Simulation summary

## Pt2HfS2Se4 (C2/m)
r2SCAN+D3(BJ) results
lowest optical phonon frequency at Γ (imaginary shown as negative): -30.27 cm^-1

## GaAlAsBi (R3m)
PET-OMat-S (machine-learned potential) results
lowest optical phonon frequency at Γ (imaginary shown as negative): 28.88 cm^-1

## DyWO4 (Cmmm)
PET-OMat-S (machine-learned potential) results
lowest optical phonon frequency at Γ (imaginary shown as negative): -48.30 cm^-1

## Ba2CaWO6 (Fm-3m)
PBEsol+D3(BJ) results
lowest optical phonon frequency at Γ (imaginary shown as negative): -104.5 cm^-1
⟨ε_∞⟩: 4.615
orientationally averaged refractive index in the long-wavelength limit: 2.148
optical birefringence (extraordinary minus ordinary): 0.000

## cubic zinc sulfide, [001] axis strained uniaxially by -2%
DFT (r2SCAN) results
lowest optical phonon frequency at Γ (imaginary shown as negative): 273.1 cm^-1
⟨ε_∞⟩: 5.435
orientationally averaged refractive index in the long-wavelength limit: 2.331
optical birefringence (extraordinary minus ordinary): -0.022
observed: unstrained ZnS (sphalerite, F-43m): refractive index 2.368 (visible); unstrained ZnS (wurtzite, P63mc): size of the birefringence 0.004 (single crystal, at 1400 nm); unstrained ZnS (zincblende, F-43m): electronic permittivity 5.07

## ordered Zn2Ta0.5Nb0.5N3 (C2)
HISS results
lowest optical phonon frequency at Γ (imaginary shown as negative): 85.33 cm^-1

## ordered In0.6Ga0.4P0.4Sb0.6 (R3m)
SevenNet-l3i5 (machine-learned potential) results
lowest optical phonon frequency at Γ (imaginary shown as negative): 25.98 cm^-1

## ordered Si0.1Ge0.9 (I-4m2), [110] axis strained uniaxially by -1.6%
DFT (r2SCAN) results
lowest optical phonon frequency at Γ (imaginary shown as negative): 66.22 cm^-1